formula & symmetry & system & theory & remark & ordinary weak-field Hall coefficient at 295 K (negative if electron-like) (field along a) [×10⁻¹⁰ m³/C] & ordinary weak-field Hall coefficient at 295 K (negative if electron-like) (field along c) [×10⁻¹⁰ m³/C] & ordinary weak-field Hall coefficient at 295 K (negative if electron-like) (averaged over directions) [×10⁻¹⁰ m³/C] \\
\hline
Mg3Au & P-3c1 & r2SCAN structure & PBEsol + Boltzmann transport with a constant mean free path & the same calculation in r2SCAN missed its lab check; a component's sign depends on the scattering that is assumed & 1.23 & -0.511 & 0.651 \\